Within r²SCAN, Lu₂Mn₃Fe (Ama2) is found to have a magnetic moment of 0.00 μ_B/atom.